Simulation summary

| Compound | Space group | System | Functional | Result |
|---|---|---|---|---|
| Cs2TcBr4I2 | I4/mmm | (100) surface, 11.7 Å film | HSE | calculated band gap 0.0 eV |
| NbW3Se8 | Imm2, no. 44 | - | r²SCAN-L | density of states within about 0.4 eV of the Fermi level 0.286 states/eV per atom |
| (110)-oriented Y2AgSe surface | Cmcm, no. 63 | 11.7 Å thick film | HSEsol | work function 2.9 eV |
| Sc2Zr2O7 | C2/m | (010) surface, 13.3 Å film | HSE | calculated smallest direct gap 5.538 eV |